Calculated properties

the second transition state in the aqueous cleavage of the Si-Br bond of Si(SiH3)3-Br (a cluster model of silicon after a halogen's etch) by water, 4 further explicit waters, in pure water, associative path; at this point: Si-Br breaks and H transfer / ωB97M-V/SMD//B3LYP-D4 / Si-Br Wiberg bond order (bond to the leaving group): 0.19 / intrinsic atomic orbital charge on the central Si: 0.39 e / intrinsic atomic orbital charge on the leaving Br: -0.73 e